First-principles data

Ca2PtN2 (space group I4/mmm), at 600 K / r²SCAN / frequency at which the normalised accumulated lattice thermal conductivity for 100 nm crystallites reaches 50%: 76 cm^-1 / frequency at which the normalised accumulated lattice thermal conductivity for 100 nm crystallites reaches 90%: 222 cm^-1